Computed values

Task: estimate the HSE06 hybrid DFT result for Li3O4V in P2/c.
Answer: E_form -2.4 eV atom⁻¹

Task: estimate the r2SCAN meta-GGA result for Mo3Pt5 in Pmm2.
Answer: E_form -0.2 eV atom⁻¹